Computed values

At the DFT-HSE06 level, francium palladium bromide (Fr2PdBr6) in Fm-3m shows a theoretical least direct gap of 1.63 eV, a theoretical band gap with spin-orbit coupling of 1.46 eV and a theoretical least direct gap with spin-orbit coupling of 1.62 eV.

According to DFT-r2SCAN, intermetallic Ta2Mo5 in R-3m (remark: metallic, and in good metals electrons carry most of the heat) has a bulk over shear modulus of 2.28, a longitudinal sound speed of 5.73 km/s, a transverse sound speed of 3.02 km/s, a mean sound speed of 3.37 km/s, a Debye temperature of 397 K and a minimum lattice thermal conductivity of 1.0 W/(m K).

According to DFT-r2SCAN, the 193Ir Mössbauer spectrum of Ti2MnIr2CuGa2 in P-4m2 has a mean isomer shift against Ir metal of 0.79 mm/s.

At the r²SCAN+rVV10 level, C14H14MnN2O5S2 in C2/c shows an electron mass within layers of 3.1 m_e, an electron density of states mass of 1.6 m_e, an effective density of conduction states at 300 K of 5e+19 per cm³, a distance to the next conduction band of its spin of 0.00 eV, a distance to the conduction bottom of the other spin of 0.10 eV and a hole density of states mass of 16 m_e.

At the DFT-r2SCAN level, intermetallic WMo3 in Pm-3n shows a permittivity at 633 nm (ε1) of -10 and a permittivity at 633 nm (ε2) of 37.

At the r²SCAN+rVV10 shifted to the HSE06 gap level, C24H24BN in I-42m shows an onset of direct absorption at 1 per μm of 4.86 eV, a theoretical onset above band gap of 0.06 eV, an onset of direct absorption at 10 per μm of 4.88 eV, a direct absorption at 589 nm of 0.00 per μm and an efficiency of an ideal solar cell 0.5 μm thick by direct absorption of 0.0 %.

According to DFT-r2SCAN, intermetallic Ag3AuZn3 in Cmmm has a colour CIELAB (L*) of 91, a colour CIELAB (a*) of 1, a colour CIELAB (b*) of -1 and a colour CIELAB (C*) of 2.

At the DFT-r2SCAN level, intermetallic Sc2PtAu in Pmc2_1 shows a resistivity times mean free path along worst axis of 23.9 ×10⁻¹⁶ Ω m².

At the DFT-r2SCAN level, La2NiPtN in P4/mmm shows a sizes of spin moments (with spin-orbit coupling, Ni) of 0.41 μB and a net spin moment (with spin-orbit coupling) of 0.59 μB per formula unit.

According to DFT-r2SCAN, calcium cadmium oxide (Ca2Cd3O5) in C2/m has an electron density of states mass of 0.27 m_e, an effective density of conduction states at 300 K of 3.5e+18 per cm³, a distance to the next conduction band of 2.21 eV, a hole mass of 1.8 m_e, a hole density of states mass of 6.5 m_e and an effective density of valence states at 300 K of 4.1e+20 per cm³.

At the r²SCAN+rVV10 level, Pu2Cl8F in P-1 shows an energy above hull of 103 meV/atom, a cohesive energy of 3.78 eV/atom, a density of 4.77 g/cm³ and a formation energy with spin-orbit coupling of -2.092 eV/atom.

According to r²SCAN shifted to the HSE06 gap, intermetallic LiVCoGa in F-43m has a refractive index at long wavelengths of 5.20, an electronic permittivity of 27.1, a refractive index at 589 nm of 5.48, an onset of direct absorption at 1 per μm of 1.37 eV, a theoretical onset above band gap of 0.02 eV and an onset of direct absorption at 10 per μm of 1.60 eV.